With GGA-PBEsol, we obtain for the thallium yttrium telluride TlYTe2 in R3m, rhombohedral a V/N of 33.3 Å³/atom.